DFT results

compound & symmetry & theory & distance to the next valence band [eV] \\
\hline
CsAgH2 & I-42d, No. 122 & DFT-r2SCAN & 0.00 \\
C6H2KN3O7 & P21/m & r²SCAN+rVV10 & 0.00 \\
Pb2HgO2(SO4) & P-1, No. 2 & r²SCAN+rVV10 & 0.22 \\
Rb2TlAsF6 & R3, No. 146 & DFT-r2SCAN & 1.54 \\
BeSO4·4H2O & I-4c2, No. 120 & r²SCAN+rVV10 & 0.00 \\
RbHoS2 & R-3m, No. 166 & r²SCAN+rVV10 & 0.00 \\
RbNa2RhH6 & P-3m1, No. 164 & DFT-r2SCAN & 0.00 \\
Fr2TeS2 & Cmc21 & r²SCAN+rVV10 & 0.10 \\
KTlPdBr4 & Pmmm, No. 47 & r²SCAN+rVV10 & 0.08 \\
Cs2Mo3O10 & C2/c & DFT-r2SCAN & 0.00 \\
RbK2LiPb4 & Cmcm, No. 63 & DFT-r2SCAN & 0.17 \\
Rb3As2Br9 & P-3m1, No. 164 & r²SCAN+rVV10 & 0.58 \\